Calculated properties

CdMgCl4, sheet by PBE+D3(BJ) -> ionization potential 8.16 eV
SSeW, two-dimensional structure, +1% biaxial strain in its plane by HSE (remark: doubtful) -> ionization potential 6.18 eV
ordered MoSe0.5S1.5, two-dimensional structure, -0.8% biaxial strain in its plane by HSE06@PBE -> ionization potential 5.82 eV
Cl2Co, two-dimensional structure by HSE -> ionization potential 8.14 eV
S2W, two-dimensional structure, +2.4% biaxial strain in its plane by GGA-PBEsol -> ionization potential 5.66 eV
PtS4Sn, two-dimensional structure by SCAN -> ionization potential 6.45 eV
SSeTi, two-dimensional structure, on the lattice of SnSSe by GGA-PBEsol (remark: doubtful) -> ionization potential 5.69 eV
SeSn, two-dimensional structure, +1.5% biaxial strain in its plane by HSEsol -> ionization potential 4.92 eV